DFT results

A Ga atom (bonded to 4 O; to 5 O without the defect; 3.88 Å from the defect) at interstitial H (charge -1; as H on metal; nearest metals Zn at 1.6 Å, In at 2.1 Å, Ga at 2.3 Å, Ga at 2.9 Å and Ga at 3.0 Å) in amorphous InGaZnO4 (cooled at 270 K/ps) was studied in r2SCAN (remark: not checked against measurements; a learned potential made the glass; usually not the lowest form at this charge; without the cell's charged background, about 0.2 eV higher per unit of positive charge; with the core hole its sign may differ), where its initial-state gallium 1s core-electron binding energy minus its mean value in the film without defects equals -0.35 eV and its initial-state Ga 1s core-level shift (CLS) from the same atom's binding energy in the pristine structure equals -0.01 eV.